First-principles data

1. F-decorated O vacancy near the interface of amorphous SiO2 on amorphous InGaZnO4 (interface model 2), 0.5 Å into the amorphous InGaZnO4 from interface 1: HISS (remark: one site in one model; includes a wider rearrangement of the stack; a lower structure may be missing; not checked against measurements) energy change on passivation, atoms exchanged with F2 molecules, Fermi level at midgap of amorphous InGaZnO4 (negative if exothermic) -3.73 eV, DFT reaction energy of HF passivation with 1/2 H2 by-product, EF at mid-gap in amorphous InGaZnO4 (negative values exothermic) -0.69 eV
2. an O vacancy with added 2 F near the interface of amorphous Al2O3 on amorphous InGaZnO4, 0.6 Å into the amorphous Al2O3 from interface 1: r2SCAN (remark: one site in one model; a lower structure may be missing; includes a wider rearrangement of the stack; not checked against measurements) energy change on passivation, atoms exchanged with F2 molecules, Fermi level at midgap of amorphous InGaZnO4 (negative if exothermic) -5.63 eV, passivation reaction energy (negative if exothermic) from 2 HF, releasing H2, Fermi level at mid-gap of amorphous InGaZnO4 0.00 eV
3. O vacancy with added 2 F near the interface of Al2O3 on GaN(0001), 0.8 Å into the amorphous Al2O3 from interface 1, the Ga face, (0001), of GaN against Al2O3: r2SCAN (remark: one site in one model; a lower structure may be missing; not checked against measurements) passivation energy ΔE_pass w.r.t. molecular F2 at EF − E_VBM = Eg/2 in GaN (< 0 if exothermic) -8.69 eV, passivation reaction energy (negative if exothermic) from 2 HF, releasing H2 (Fermi level at mid-gap of GaN) -3.05 eV
4. F-decorated O vacancy near the interface of amorphous Al2O3 on amorphous InGaZn4O7, 6.4 Å into the amorphous InGaZn4O7 from interface 1: HSE06 (remark: one site in one model; a lower structure may be missing; not checked against measurements) energy change on passivation, atoms exchanged with F2 molecules, Fermi level at midgap of amorphous InGaZn4O7 (negative if exothermic) -3.55 eV, DFT reaction energy of HF passivation with 1/2 H2 by-product, EF at mid-gap in amorphous InGaZn4O7 (negative values exothermic) -0.65 eV
5. F-decorated O vacancy near the interface of amorphous Al2O3 on amorphous In3GaZn2O8, 2.6 Å into the amorphous In3GaZn2O8 from interface 1: HSE06 (remark: one site in one model; the defect moves or rebonds away from this site; a lower structure may be missing; not checked against measurements) energy change on passivation, atoms exchanged with F2 molecules, Fermi level at midgap of amorphous In3GaZn2O8 (negative if exothermic) -3.31 eV, DFT reaction energy of HF passivation with 1/2 H2 by-product, EF at mid-gap in amorphous In3GaZn2O8 (negative values exothermic) -0.41 eV
6. F-decorated O vacancy near the interface of amorphous Al2O3 on amorphous SiO2, 1.2 Å into the amorphous Al2O3 from interface 1: r2SCAN (remark: one site in one model; a nearby site is lower; a lower state of another sort isn't counted; includes a wider rearrangement of the stack; a lower structure may be missing; not checked against measurements) energy change on passivation, atoms exchanged with F2 molecules, Fermi level at midgap of amorphous Al2O3 (negative if exothermic) -5.66 eV, DFT reaction energy of HF passivation with 1/2 H2 by-product, EF at mid-gap in amorphous Al2O3 (negative values exothermic) -2.84 eV
7. F-decorated O vacancy near the interface of amorphous HfO2 on amorphous InGaZn4O7, 1.8 Å into the amorphous HfO2 from interface 1: r2SCAN (remark: one site in one model; the defect moves or rebonds away from this site; a lower structure may be missing; not checked against measurements) energy change on passivation, atoms exchanged with F2 molecules, Fermi level at midgap of amorphous InGaZn4O7 (negative if exothermic) -2.57 eV, DFT reaction energy of HF passivation with 1/2 H2 by-product, EF at mid-gap in amorphous InGaZn4O7 (negative values exothermic) 0.25 eV
8. SiO2 on (001)-oriented Si (structure model 3), Si dangling bond (backed by three Si, a centre of the Pb family) with added F near the interface, 0.9 Å into the Si from interface 1: r2SCAN (remark: one site in one model; the site was built around H, so may be tight; a lower structure may be missing; not checked against measurements) passivation energy relative to F2 molecules (negative if exothermic) with the Fermi level at Si midgap -4.89 eV, reaction energy ΔE of defect + HF → passivated defect + 1/2 H2 (Fermi level at Si midgap, negative when exothermic) -2.08 eV
9. Ga dangling bond (backed by two As and one O) with added F near the interface of Al2O3 on cation-terminated In0.5Ga0.5As(001), 0.4 Å into the In0.5Ga0.5As from interface 1, the upper cation-terminated (001) face of In0.5Ga0.5As against Al2O3: r2SCAN (remark: one site in one model; the site was built around H, so may be tight; a lower structure may be missing; not checked against measurements) passivation energy ΔE_pass w.r.t. molecular F2 at EF − E_VBM = Eg/2 in In0.5Ga0.5As (< 0 if exothermic) -4.09 eV, passivation reaction energy (negative if exothermic) from HF, releasing 1/2 H2 (Fermi level at mid-gap of In0.5Ga0.5As) -1.28 eV
10. an O vacancy with added F near the interface of amorphous HfO2 on amorphous InGaZnO4, 0.8 Å into the amorphous InGaZnO4 from interface 1: r2SCAN (remark: one site in one model; a nearby site is lower; a lower state of another sort isn't counted; includes a wider rearrangement of the stack; a lower structure may be missing; not checked against measurements) energy change on passivation, atoms exchanged with F2 molecules, Fermi level at midgap of amorphous InGaZnO4 (negative if exothermic) -2.49 eV, DFT reaction energy of HF passivation with 1/2 H2 by-product, EF at mid-gap in amorphous InGaZnO4 (negative values exothermic) 0.33 eV
11. a Ge dangling bond (backed by two Ge and one O) with added F near the interface of HfO2 on Ge(001), 0.3 Å into the Ge from interface 2, the lower (001) face of Ge against HfO2: HISS (remark: one site in one model; the site was built around H, so may be tight; a lower structure may be missing; not checked against measurements) passivation energy relative to F2 molecules (negative if exothermic) with the Fermi level at Ge midgap -3.64 eV, reaction energy ΔE of defect + HF → passivated defect + 1/2 H2 (Fermi level at Ge midgap, negative when exothermic) -0.60 eV
12. Si4O5N2/Si(001) interface, Si dangling bond (backed by three Si, a centre of the Pb family) with added F near the interface, 0.9 Å into the Si from interface 1: HISS (remark: one site in one model; the site was built around H, so may be tight; a lower structure may be missing; not checked against measurements) passivation energy relative to F2 molecules (negative if exothermic) with the Fermi level at Si midgap -4.56 eV, reaction energy ΔE of defect + HF → passivated defect + 1/2 H2 (Fermi level at Si midgap, negative when exothermic) -1.52 eV